DFT results

| Formula | System | Functional | Remark | IIR lost per cell (one line of equal height) [km/mol] |
|---|---|---|---|---|
| hydroxylated α-cristobalite SiO2(101) (single silanols, 4.9 OH/nm²) | loss peak (mostly the O-H stretch of weakly hydrogen-bonded OH bonded to Si; the lower in wavenumber of 2 such) in the infrared difference spectrum (after less before, reacting groups only, field normal to the surface, 20 cm-1 line width) of the step O-H* + GaMe3 → O-GaMe2* + CH4, in-plane cell area of 1.6 nm² | r2SCAN+rVV10 | not checked against measurements; the product may have lower forms | 18 |
| hydroxylated monoclinic ZrO2(-111), with 4.5 bridging OH per nm² | loss peak (mostly the O-H stretch of hydrogen-bonded OH bonded to two Zr) in the infrared difference spectrum (after less before, reacting groups only, field normal to the surface, 20 cm-1 line width) of the step O-H* + O-HfCl3* → (O)2HfCl2* + HCl (earlier: HfCl4 binds at O-H and loses Cl as HCl), 1.3 nm² cell | r2SCAN+rVV10 | not checked against measurements; the product may have lower forms | 52 |
| β-Si3N4(0001) with 6.0 NH2/nm² and 6.0 NH/nm² | loss peak (mostly the wag of NH2 bonded to two Si) in the infrared difference spectrum (after less before, reacting groups only, field normal to the surface, 20 cm-1 line width) of the step N-MoCl4* + NH3 → N-MoCl3(NH2)* + HCl (earlier: MoCl5 binds at N-H and loses Cl as HCl; one surface proton had also moved), in-plane cell area of 1.5 nm² | r2SCAN+rVV10 | not checked against measurements; the product may have lower forms | 11 |